Computed values

With r²SCAN, we obtain for Ba3RhAu [P21/m] a calculated band gap with spin-orbit coupling of 0.00 eV.
With r²SCAN, we obtain for BaY2Mg9 [R-3m] a plasma frequency of 3.20 eV, a rms Fermi velocity of 3.73 ×10⁵ m/s, a resistivity times mean free path of 19.6 ×10⁻¹⁶ Ω m², a lowest plasma frequency of 3.13 eV, a highest plasma frequency of 3.34 eV and a resistivity times mean free path along best axis of 19.2 ×10⁻¹⁶ Ω m².